Computed values

We ran r2SCAN+rVV10 with HSE06 band edges on an orthorhombic Ti9Se2(100)/zinc-blende BN(110) stack (remark: this method failed a lab check: a barrier's change between two metals on one substrate) and found that its Schottky barrier to the conduction band is 3.05 eV and its Schottky barrier to the valence band is 2.74 eV.

When the tetragonal CdSnAs2(100)/B3 AlSb(100) heterojunction, fit 2 is calculated with r2SCAN+rVV10 with HSE06 band edges (remark: not checked against measurements), the valence band lineup (film measured from the substrate) is 0.01 eV and the conduction band lineup (film measured from the substrate) is -1.35 eV.

When a film of Li(110) on ZrO2-terminated BaZrO3(001) is calculated with r2SCAN+rVV10, the interfacial separation is 1.38 angstrom.

When a film of Ag(111) on Ca-terminated CaTiO3(010) is calculated with r2SCAN+rVV10 (remark: this method failed a lab check: a work of adhesion's change between two substrates), the W_sep is 0.72 J m⁻², the adhesion work (no more than twice the surface energy of the metal) is 0.72 J m⁻² and the wetting angle is 115 degrees.

We ran r2SCAN+rVV10 on hexagonal Ru(10-10) on top of half-Heusler TaRuSb(110) (remark: this method failed a lab check: work of separation) and found that its W_sep is 4.18 J m⁻².

We ran r2SCAN+rVV10 on a film of Ni(111) on La-terminated La2SiO5(010) (remark: this method failed a lab check: a work of adhesion's change between two substrates) and found that its W_sep is 1.22 J m⁻², its adhesion work (no more than twice the surface energy of the metal) is 1.22 J m⁻² and its wetting angle is 120 degrees.

We ran r2SCAN on a ScNiGa2/c-BN(001) Schottky contact and found that its areal energy density of the interface is 3.14 J m⁻².

We ran r2SCAN+rVV10 with HSE06 band edges on a TiAl3-type NbGa3(101)/orthorhombic GeSe(100) stack (remark: this method failed a lab check: a barrier's change between two metals on one substrate) and found that its Schottky barrier to the conduction band is 0.61 eV and its Schottky barrier to the valence band is 0.73 eV.

When the GaP/AlGaP (12.5% Al) heterojunction, coherently strained to (110)-oriented GaP is calculated with HSE06 + SOC, the conduction band lineup (second layer measured from the first layer) is -0.063 eV, the valence band lineup (first layer measured from the second layer) is 0.071 eV, the theoretical energy gap of the first layer is 2.218 eV and the theoretical energy gap of the second layer is 2.226 eV.

We ran r2SCAN with HSE06 band edges on a Re2P/4H-SiC(0001) Schottky contact (remark: this method failed its lab check) and found that its Schottky barrier to the conduction band is 0.03 eV and its Schottky barrier to the valence band is 3.11 eV.

When cubic ThN(100) on top of orthorhombic SrGd2O4(001) is calculated with r2SCAN+rVV10, the shortest distance across the interface is 2.39 angstrom and the interfacial dipole is 0.73 eV.

We ran r2SCAN+rVV10 on rhombohedral Ba3Nb2O8(01-15) on top of trigonal SrMg2Bi2(10-11) and found that its W_sep is 0.77 J m⁻², its shortest distance across the interface is 1.95 angstrom and its interfacial dipole is -0.59 eV.

We ran r2SCAN+rVV10 on I4/m Ti5Se4(110) on P63/mmc PtSn(10-10) and found that its W_sep is 1.04 J m⁻², its shortest distance across the interface is 2.78 angstrom and its ΔΦ (film relative to the substrate) is -1.03 eV.

We ran r2SCAN on crystalline Mo3Ta on amorphous HfO2 (remark: a learned potential made the glass) and found that its work function of the separated electrode is 3.791 eV and its work of adhesion Wad for rigid separation is 3.024 J m⁻².

When Cmcm KCuO2(110) on C2/c Bi2Se3O10(110) is calculated with r2SCAN+rVV10, the W_sep is 0.40 J m⁻², the shortest distance across the interface is 1.81 angstrom and the interfacial dipole is -1.82 eV.

We ran r2SCAN+rVV10 with HSE06 band edges on P63mc AlN(10-10) on Pm-3m CsBr(100) and found that its valence band lineup (film measured from the substrate) is 0.33 eV and its conduction band lineup (film measured from the substrate) is 0.41 eV.

When tetragonal Ba2Nb5O9(001) on top of monoclinic As2Se3(010) is calculated with r2SCAN+rVV10 (remark: this method failed a lab check: work of separation), the W_sep is 0.94 J m⁻².

We ran r2SCAN on CdCo on amorphous ZrO2 (remark: a learned potential made the glass; this method failed a lab check: effective work function on HfO₂) and found that its effective workfunction Φ_eff is 3.877 eV.

We ran r2SCAN+rVV10 on a film of Na(110) on SnO2(101) (remark: this method failed its lab check) and found that its W_sep is 2.21 J m⁻², its adhesion work (no more than twice the surface energy of the metal) is 0.53 J m⁻² and its wetting angle is 0 degrees.

We ran r2SCAN+rVV10 on a film of Ag(001) on rutile-structured SiO2(100) (remark: this method failed a lab check: a work of adhesion's change between two substrates) and found that its W_sep is 0.38 J m⁻², its adhesion work (no more than twice the surface energy of the metal) is 0.38 J m⁻² and its wetting angle is 135 degrees. Experimentally, Ag on SiO2 has a work of adhesion of 0.174 J/m² (1373 K, liquid metal, in He-5%H2, sessile drop).

We ran r2SCAN+rVV10 on tetragonal CuAl2(110) on top of monoclinic MoO2(010) and found that its W_sep is 2.50 J m⁻², its shortest distance across the interface is 1.81 angstrom and its ΔΦ (film relative to the substrate) is -1.59 eV.

When rhombohedral SnSb2Te4(0001) on top of corundum-type Cr2O3(0001) is calculated with r2SCAN+rVV10, the W_sep is 0.51 J m⁻², the shortest distance across the interface is 2.81 angstrom and the interfacial dipole is 0.09 eV.

We ran r2SCAN+rVV10 with HSE06 band edges on a tetragonal Mo5Si3(100)/trirutile-type MgTa2O6(100) stack (remark: this method failed a lab check: a barrier's change between two metals on one substrate) and found that its Schottky barrier to the conduction band is 0.60 eV and its Schottky barrier to the valence band is 3.84 eV.

When cubic LaS(100) on top of trigonal SrZn2As2(10-11) is calculated with r2SCAN+rVV10 (remark: this method failed a lab check: work of separation), the W_sep is 1.00 J m⁻².